{"formula": "AgCuAl4 intermetallic", "sg": "No. 124", "case": "on the lattice of IrCuAl4", "xc": "GGA-PBEsol", "basal-plane resistivity due to electron-phonon scattering at 300 K [uOhm cm]": 10.76, "c-axis resistivity due to electron-phonon scattering at 300 K [uOhm cm]": 8.133, "electron-phonon interaction constant lambda": 0.593, "mean free path of electrons at 300 K [nm]": 9.447}
{"formula": "TiNb3Cu2Al6", "sg": "R3m", "xc": "GGA-PBEsol", "average volume per atom [Å3/atom]": 14.9}
{"formula": "InAl3P2Sb2", "sg": "Cm", "xc": "GGA-PBEsol", "remark": "without LO-TO splitting", "highest optical phonon frequency at Γ [cm^-1]": 425}
{"formula": "SiS2", "sg": "No. 33", "xc": "DFT-LDA", "energy relative to the I-42d phase [meV atom⁻¹]": 23.48}
{"formula": "In4Bi intermetallic", "sg": "No. 164", "xc": "OFR2", "average volume per atom [Å3/atom]": 26.9}
{"formula": "Pd2AgGa", "sg": "I4/mmm", "xc": "PET-OMat-S (machine-learned potential)", "Voigt–Reuss–Hill shear modulus [GPa]": 19.77, "Young's modulus E in the Hill approximation [GPa]": 56.54, "C11 [GPa]": 142.7, "C12 [GPa]": 138.7, "C13 [GPa]": 121.9, "C33 [GPa]": 159.0}
{"formula": "Ti3Mn intermetallic", "sg": "No. 71", "xc": "r²SCAN", "remark": "without LO-TO splitting", "highest optical phonon frequency at Γ [cm^-1]": 281}
{"formula": "barium copper germanide BaCuGe2", "sg": "No. 166", "xc": "GGA-PBEsol", "bulk modulus B [GPa]": 62}
{"formula": "Ir3Cu intermetallic", "sg": "No. 123", "xc": "HSE", "lowest q = 0 optical phonon frequency ν_opt (minus sign if imaginary) [cm^-1]": 112.9}
{"formula": "ScCoH6", "sg": "R-3m", "xc": "r²SCAN", "ρ [g/cm^3]": 3.548, "mean nearest-neighbour distance [Å]": 1.588, "cell length a [Å]": 4.077, "c lattice constant [Å]": 10.72, "average nearest-neighbor distance at the 12-coordinate Sc site [Å]": 2.245}
{"formula": "Ba2Ge3Sn", "sg": "Pmm2", "xc": "PET-OMat-S (machine-learned potential)", "lowest q = 0 optical phonon frequency ν_opt (minus sign if imaginary) [cm^-1]": 27.94}
{"formula": "BGa4P4Sb", "sg": "No. 160", "xc": "r2SCAN-L", "theoretical energy gap [eV]": 0.00}
{"formula": "4H-Ag", "case": "+2.4% uniaxial strain along [11-20], other dimensions held", "xc": "r²SCAN", "mean nearest-neighbour distance [Å]": 2.907, "minimum first-shell coordination distance d_min of Ag [Å]": 2.907, "maximum first-shell Ag–neighbour separation r_max [Å]": 2.980}
{"formula": "potassium sulfide K2S", "sg": "No. 225", "xc": "r²SCAN", "cell length a [Å]": 7.408, "ρ [g/cm^3]": 1.801, "mean nearest-neighbour distance [Å]": 3.208, "observed": "a = 7.391 Å (antifluorite), density 1.74 g/cm³ (cubic, 298 K)"}
{"formula": "yttrium aluminum gallium selenide Y6AlGaSe4", "sg": "No. 12", "xc": "HSE", "mean density of states in a window of roughly ±0.4 eV centred on E_F [states/eV per atom]": 0.193, "max. Γ phonon freq. (computed cell) [cm^-1]": 307.0}
{"formula": "GeSi4", "sg": "I-4m2", "xc": "Tersoff (force field)", "lowest q = 0 optical phonon frequency ν_opt (minus sign if imaginary) [cm^-1]": 101.8}
{"formula": "Mg2Ge3S3Se2", "sg": "No. 166", "xc": "SOGGA", "ΔH_f [eV per atom]": -0.65}
{"formula": "lead zinc telluride Pb3Zn2Te5", "sg": "No. 119", "xc": "r²SCAN", "CBM effective mass [m_e]": 1.17}
{"formula": "Ir2Co4AlGa5", "sg": "I4/mmm", "xc": "r²SCAN", "ΔH_f [eV per atom]": -0.34}
{"formula": "IrSnTe4", "sg": "C2/m", "xc": "PET-OMAD-S (machine-learned potential)", "ΔH_f [eV per atom]": -0.21}
{"formula": "Al7P5Sb2", "sg": "No. 160", "xc": "PET-MAD-S 1.6 (machine-learned potential)", "C44 [GPa]": 35.12, "isotropic Poisson ratio (VRH)": 0.270, "empirically estimated Vickers hardness [GPa]": 5.676, "polycrystalline longitudinal sound velocity [km s⁻¹]": 6.255, "shear sound speed (polycrystalline) [km s⁻¹]": 3.511, "Debye temperature derived from elastic moduli [K]": 410.0}
{"formula": "MoIr4Al3 intermetallic", "sg": "No. 123", "xc": "r²SCAN", "lowest q = 0 optical phonon frequency ν_opt (minus sign if imaginary) [cm^-1]": 68.70}
{"formula": "TiPtSSe3", "sg": "No. 6", "case": "+1.5% biaxial strain in the (100) plane", "xc": "optB88-vdW", "remark": "without LO-TO splitting", "highest optical phonon frequency at Γ [cm^-1]": 395}
{"formula": "Au3In intermetallic", "sg": "No. 25", "case": "on the lattice of Au3Ag", "xc": "GGA-PBEsol", "bulk resistivity at room temperature [uOhm cm]": 7.9}
{"formula": "Y3Ru2In intermetallic", "sg": "No. 123", "case": "-2% biaxial strain in the (110) plane", "xc": "SevenNet-l3i5 (machine-learned potential)", "average volume per atom [Å3/atom]": 22.3}
{"formula": "Mn3Ga2Al intermetallic", "sg": "No. 65", "xc": "PBEsol+DMFT", "largest screened d-shell local moment in the paramagnetic phase [μ_B]": 2.728, "largest instantaneous d-shell magnetic moment [μ_B]": 3.088}
{"formula": "Ti2TaAl intermetallic", "sg": "No. 225", "xc": "MS-B86bl", "ΔH_f [eV per atom]": -0.18}
{"formula": "MgYAuGa", "sg": "F-43m", "case": "-1% uniaxial strain along [110]", "xc": "r²SCAN", "E_strained − E_unstrained [meV atom⁻¹]": 0.603, "uniaxial stress (tension positive) [GPa]": -0.892}
{"formula": "LiNbOsSn intermetallic", "sg": "No. 216", "xc": "HSE", "theoretical energy gap [eV]": 0.90}
{"formula": "K5H4Cl", "sg": "No. 71", "xc": "r²SCAN", "average volume per atom [Å3/atom]": 25.0}
{"formula": "Ti2TaBi intermetallic", "sg": "No. 123", "xc": "PET-OMat-S (machine-learned potential)", "remark": "without LO-TO splitting", "highest optical phonon frequency at Γ [cm^-1]": 227}
{"formula": "RhSn2", "sg": "Fm-3m", "xc": "GGA-PBEsol", "bulk modulus B [GPa]": 116}